Calculations on B on the C site in cubic C4 Co1 Li1 O4 [P-43m] (25% B) with DFT-r2SCAN yield a length of lattice vector a of 5.547 Å, a mean shortest interatomic distance from the doping site of 1.231 Å and an atomic volume change ΔΩ/Ω0 of -1.384 %.
With DFT-r2SCAN, we obtain for Mn substituting for Nb (site 2 of 2) in Al4Nb3C6 [R-3m] (1 in 12) a length of lattice vector a of 3.259 Å, a c of 47.73 Å, a doped-site bond distance d_avg, averaged over the 6 nearest neighbours of 2.274 Å and an atomic volume change ΔΩ/Ω0 of -0.164 %.
Calculations on tetragonal Ba2 O1 [P4/nmm] with DFT-r2SCAN yield a length of lattice vector a of 5.111 Å, a c of 9.569 Å, a mass density of 3.862 g/cm3, a ⟨dNN⟩ of 2.528 Å and a shortest interatomic distance of 2.445 Å.
With DFT-HSE06, we obtain for Sb on the Bi site in trigonal Bi1 Br6 Cs1 Ge1 [P312] (16.7% Sb) a length of lattice vector a of 7.358 Å, a c of 8.173 Å, a doped-site bond distance d_avg, averaged over the 6 nearest neighbours of 2.817 Å and an atomic volume change ΔΩ/Ω0 of -0.371 %.
In the lab, TaN (P-62m) shows a = 5.185, c = 2.908 Å (ε, hexagonal, powder, Debye-Scherrer X-ray diffraction). With DFT-r2SCAN, we obtain for TaN [P-62m] a length of lattice vector a of 5.201 Å and a c of 2.909 Å.
Calculations on hexagonal Al1 C1 O1 Y1 [P6_3mc] with DFT-HSE06 yield a length of lattice vector a of 3.434 Å, a c of 10.41 Å, a mass density of 4.495 g/cm3, a ⟨dNN⟩ of 1.996 Å and a shortest interatomic distance of 1.797 Å.
Calculations on Cu on the Ni site (next to 5 Co, 4 Ni and 3 Pd) in monoclinic Co4 Ni3 Pd3 [Cm] (1 in 9) with DFT-r2SCAN yield a length of lattice vector a of 15.93 Å, a b of 2.607 Å, a c of 6.084 Å, a doped-site bond distance d_avg, averaged over the 12 nearest neighbours of 2.596 Å and an atomic volume change ΔΩ/Ω0 of 0.368 %.
Calculations on Mg2Cd3S3Te2 [R3m] with DFT-HSE06 yield a length of lattice vector a of 4.299 Å, a c of 52.97 Å, a mass density of 4.332 g/cm3, a ⟨dNN⟩ of 2.572 Å and a shortest interatomic distance of 2.447 Å.
With DFT-r2SCAN, we obtain for Si substituting for As (site 2 of 4) in In6NPAs4 [Pm] (1 in 8) a length of lattice vector a of 5.906 Å, a b of 4.077 Å, a c of 12.63 Å, a doped-site bond distance d_avg, averaged over the 4 nearest neighbours of 2.581 Å and an atomic volume change ΔΩ/Ω0 of -0.454 %.
Calculations on monoclinic Ag1 Cu1 Ga1 In1 Se2 Te2 [C2] with DFT-HSE06 yield a length of lattice vector a of 8.556 Å, a b of 12.07 Å, a c of 6.047 Å, a mass density of 5.716 g/cm3, a ⟨dNN⟩ of 2.553 Å and a mean separation ⟨d⟩ between indium and its 4 closest neighbors of 2.704 Å.
With DFT-r2SCAN, we obtain for monoclinic N3 Y2 Zr2 [C2/m] a length of lattice vector a of 11.47 Å, a b of 3.400 Å, a c of 5.755 Å, a mass density of 6.163 g/cm3, a ⟨dNN⟩ of 2.287 Å and an angle β between the conventional lattice vectors a and c of 105.0 degrees.
Calculations on As on the Se site (next to 4 In) in rhombohedral Ca1 In4 Mn1 Se8 [R3m] (1 in 16) with DFT-r2SCAN yield a length of lattice vector a of 8.152 Å, a c of 19.75 Å, a doped-site bond distance d_avg, averaged over the 4 nearest neighbours of 2.683 Å and an atomic volume change ΔΩ/Ω0 of -0.492 %.